trigonal calcium ytterbium beryllium arsenide CaYbBe4As4 in P-3m1, No. 164, temperature: 300, grain: 50 by Boltzmann equation in PET-OMat, on a structure that the potential relaxed and DFT didn't -> share of the lattice thermal conductivity that is tunnelling between modes at 300 K by the Boltzmann equation in a learned potential 1.46 %, share of the heat-carrying phonons' scattering that is by four-phonon collisions at 300 K by the Boltzmann equation in a learned potential 10.4 %, free path beyond which half of the heat is carried at 300 K by the Boltzmann equation in a learned potential 38.0 nm, lattice thermal conductivity along a at 300 K by the Boltzmann equation in a learned potential 12.12 W/(m K), lattice thermal conductivity along b at 300 K by the Boltzmann equation in a learned potential 12.12 W/(m K), lattice thermal conductivity along c at 300 K by the Boltzmann equation in a learned potential 2.96 W/(m K)
Zn2AuInTe4 in I-42m, (102) surface by r2SCAN -> ionization potential 5.24 eV
VO2 in P-3m1, (0001) surface by r2SCAN -> surface energy 0.04 J/m²
rhombohedral calcium subnitride (Ca2N) in R-3m, No. 166 by vdW-DF3-opt2 -> net magnetic moment 0.00 μB per atom
hexagonal ordered Hf0.5Ti0.5N in P6_3/mmc, No. 194, wavelength: 633, thickness: 10 by r2SCAN, from the optical spectrum -> plasma energy of the free electrons 3.36 eV
tetragonal B5CN4 in I-4, No. 82 by PBEsol -> bulk modulus 360 GPa
CoGe2 in Fm-3m by r2SCAN -> shear modulus 40 GPa, Young's modulus 111 GPa
zinc blende ZnSe by r2SCAN -> bulk modulus 65 GPa [experiment: bulk modulus 62.5 GPa]
tetragonal tantalum vanadium oxide TaV3O10 in P4/n, No. 85 by r2SCAN -> electronic permittivity 5.51
monoclinic O4ScY in Cm, No. 8 by r2SCAN+rVV10 -> net magnetic moment 0.00 μB per atom
rhombohedral cadmium aluminum telluride CdAl2Te4 in R-3m, No. 166 by HSE06+D3 -> calculated least direct gap 1.30 eV, density 5.35 g/cm³, energy above competing phases 97 meV/atom [experiment: CdAl2Te4 (defect chalcopyrite or defect stannite): density 5.1 g/cm³ (298 K)]
triclinic AlCu2GaSe5Zn in P1, No. 1 by r2SCAN -> electronic permittivity by r2SCAN 7.93
CaV4O11 in Cmcm, (010) surface by r2SCAN -> surface energy 0.28 J/m²
Mg2GaSbN4 in I-4, (100) surface by r2SCAN -> ionization potential 6.07 eV
(11-20)-oriented hexagonal gadolinium tantalum oxide GdTa3O6 surface in P6_322, No. 182 by r2SCAN -> surface energy 1.82 J/m²
triclinic Ba2F34Mg11Sb2Tl2 in P-1, No. 2 by Boltzmann equation in r2SCAN -> share of the lattice thermal conductivity that is tunnelling between modes at 300 K by the Boltzmann equation in r2SCAN 59.00 %, ratio of the best direction's lattice thermal conductivity to the worst's at 300 K by the Boltzmann equation in r2SCAN 1.20, lattice thermal conductivity in its worst direction at 300 K by the Boltzmann equation in r2SCAN 1.10 W/(m K), mean width of the phonons, as a share of their frequency, in r2SCAN at 300 K 4.5 %, mean lattice thermal conductivity at 300 K by the Boltzmann equation in r2SCAN 1.22 W/(m K)
hexagonal chromium dinitride (CrN2) in P6_3/mmc, No. 194, (10-14) facet, spin polarization neglected by r2SCAN -> surface energy 2.81 J/m²
rhombohedral titanium tantalum oxide TiTa3O6 in R-3, No. 148 by r2SCAN+U -> shear modulus 83 GPa, Young's modulus 215 GPa
LiCu3Ge2O6 in R-3c, temperature: 300 by r2SCAN -> lattice thermal conductivity along c at 300 K by the Boltzmann equation in r2SCAN 13.08 W/(m K), rise in the lattice thermal conductivity in r2SCAN at 300 K with one isotope of each element 2.6 %
rhombohedral barium lutetium oxide Ba3Lu4O9 in R3, No. 146, temperature: 300 by Boltzmann equation in PET-MAD, on a structure that the potential relaxed and DFT didn't -> mean lattice thermal conductivity at 300 K by the Boltzmann equation in a learned potential 1.57 W/(m K), lattice thermal conductivity in its best direction at 300 K by the Boltzmann equation in a learned potential 1.73 W/(m K), lattice thermal conductivity in its worst direction at 300 K by the Boltzmann equation in a learned potential 1.49 W/(m K), ratio of the best direction's lattice thermal conductivity to the worst's at 300 K by the Boltzmann equation in a learned potential 1.16, mean lattice thermal conductivity with one isotope of each element at 300 K by the Boltzmann equation in a learned potential 1.57 W/(m K), mean width of the phonons, as a share of their frequency, at 300 K by the Boltzmann equation in a learned potential 5.18 %
orthorhombic HKTe in Pbca, No. 61 by HSE06+D3 -> volume 28.3 Å³ per atom
(001)-oriented orthorhombic iron cobalt boride Fe5CoB2 surface in Pmmn, No. 59 by r2SCAN -> work function 4.29 eV
LiUCo2B8 in Pmc21 by r2SCAN -> bulk modulus 205 GPa
spinel magnesium cobaltite by Slack's formula on r2SCAN's elastic constants -> lattice thermal conductivity at 300 K by Slack's formula 7.0 W/(m K)